compound  system  method  remark  result
Zr replacing Al near the interface of an amorphous ZrO2 layer on amorphous Al2O3  5-coordinated site (all O) in amorphous Al2O3, 1.0 Å away from interface 1  TASK  one site in one model; a metastable level in HSE06; not converged with the cell's size; the same calculation in HSE06 missed its lab check  (0/-1) charge transition level above the VBM of amorphous ZrO2 4.13 eV
an O vacancy near the interface of amorphous ZrO2 on amorphous SiO2  1.4 Å into the amorphous SiO2 from interface 2, at a site bonded to 2 Si + 1 Zr  HSE06  one site in one model; a metastable level; this method missed its lab check  (+2/+1) charge transition level above the VBM of amorphous ZrO2 4.19 eV; (+2/+1) charge transition level below the CBM of amorphous ZrO2 0.87 eV; (+2/+1) charge transition level above the VBM of amorphous SiO2 4.66 eV; (+2/+1) charge transition level below the CBM of amorphous SiO2 2.81 eV; (+1/0) charge transition level above the VBM of amorphous ZrO2 3.08 eV; (+1/0) charge transition level below the CBM of amorphous ZrO2 1.98 eV